Calculated properties

Within RPBE + harmonic transition-state theory on rescaled r2SCAN geometries and vibrations, N_i diffusion in intermetallic Ru2Al3 [I4/mmm, No. 139] (highest-D direction, (001) in-plane, exposed to NH3 and H2 each at 1 bar, Henrian behavior and no compound precipitation assumed) (remark: not checked against measurements; reaching this path from the most stable site may cost more) is found to have a log10 of the permeability in atoms/(m s) (100 °C) of -10.1, a log10 of the permeability in atoms/(m s) (400 °C) of 4.8 and a log10 of the permeability in atoms/(m s) (800 °C) of 12.0.

Within r2SCAN+rVV10 in VASP, C2H2 adsorbed on bare α-Al2O3(0001) (coverage 0.73 per nm², intact) is found to have an adsorption energy (negative if bound) of -1.10 eV.